DFT results

tetragonal Mg2Zn3Te5 [I-4m2, tetragonal], (100) surface plane, 4.4 Å film by HSE -> specific surface energy 0.2 J/m2
RuCo2Ni [R3m], (11-20) surface, 5.1 Å film by GGA-PBEsol -> specific surface energy 2.8 J/m2